Calculated properties

SrScCuTe3 (strontium scandium copper telluride) [No. 11], (010)-oriented surface, 4.2 Å film; r²SCAN; surface energy 0.38 J/m2
AlSnS2 (aluminum tin sulfide) [No. 140], (100)-oriented surface, 3.9 Å film; r²SCAN; work function 5.05 eV
Sc4ZrO (scandium zirconium oxide) [No. 2], neutral Zr self-interstitial (Zr_{i}), 36-atom cell; LDA; density of states within about 0.4 eV of the Fermi level 1.119 states/eV per atom
Rh-Pd-Zn-Ga compound RhPdZnGa, thin film exposing the (110) face, about 8 Å thick, with Al for the outermost Ga; LDA (remark: doubtful); density of states within about 0.2 eV of the Fermi level 0.382 states/eV per atom
Pt-Ni-Cu compound Pt2NiCu5 [No. 55], neutral vacancy on the Cu sublattice (V_{Cu}) (site 2 of 3), 32-atom cell, from the pure elements; GGA-PBEsol; formation energy 1.47 eV
Rh-In compound RhIn2 [No. 225], (111)-oriented surface, 3.6 Å film; r2SCAN+SOC; work function 4.27 eV
KLiS (potassium lithium sulfide), thin film exposing the (100) face, about 13 Å thick, with Cs for the outermost K; r²SCAN; calculated smallest direct gap 2.812 eV
HP-clinoenstatite MgSiO3, Nb-on-Si substitution (Nb_{Si}), 1 in 8; r²SCAN; net spin moment of the cell 1 μB
V-Pd compound V2Pd [No. 129], (100)-oriented surface, 7.4 Å film; r²SCAN (remark: doubtful); surface energy 2.25 J/m2
Ca-Sc-Au compound Ca3ScAu4 [No. 123], Zn-on-Au substitution (Zn_{Au}) (14-fold site), 1 in 16; r2SCAN+SOC (remark: doubtful); density of states within about 0.4 eV of the Fermi level 0.533 states/eV per atom
Sc-Hf-Pd-Ga compound ScHfPd4Ga2 [No. 187], neutral interstitial O atom (O_{i}), 32-atom cell, from the pure elements; SevenNet-l3i5 (machine-learned potential); formation energy -2.02 eV
KCuHfS3 (potassium copper hafnium sulfide) [No. 63], Nb-on-Hf substitution (Nb_{Hf}), 1 in 6; r2SCAN+D3(BJ)-ATM; net spin moment of the cell 1 μB; largest spin moment on one atom 0.693 μB